[r2SCAN+rVV10 with HSE06 band edges] NaCl(001) with a Pt(111) overlayer: electron barrier = 3.73 eV
[r2SCAN+rVV10 with HSE06 band edges] Nb2O5(100) with a Pb(111) overlayer: electron barrier = 0.33 eV
[r2SCAN+rVV10 with HSE06 band edges] GeSe(100) with a Nb(100) overlayer (remark: this method failed a lab check: a barrier's change between two metals on one substrate): electron barrier = 0.08 eV, hole barrier = 1.25 eV
[r2SCAN with HSE06 band edges] TaMoN/c-BN(001) Schottky junction (remark: this method failed its lab check): electron barrier = 2.31 eV, hole barrier = 3.47 eV
[r2SCAN+rVV10 with HSE06 band edges] Fm-3m NbC(100) on Ibam Ba2ZnBi2(010) (remark: this method failed a lab check: a barrier's change between two metals on one substrate): electron barrier = 0.29 eV, hole barrier = -0.25 eV
[r2SCAN with HSE06 band edges] TiB/BP(110) Schottky junction (remark: this method failed its lab check): electron barrier = 1.34 eV, hole barrier = 0.60 eV
[r2SCAN with HSE06 band edges] TaSi2/Si(111) Schottky junction, with La segregated at the interface (remark: this method failed its lab check): electron barrier = 0.29 eV, hole barrier = 0.83 eV
[r2SCAN with HSE06 band edges] Ni3Ge/Ge(111) Schottky junction: electron barrier = 0.72 eV, hole barrier = -0.07 eV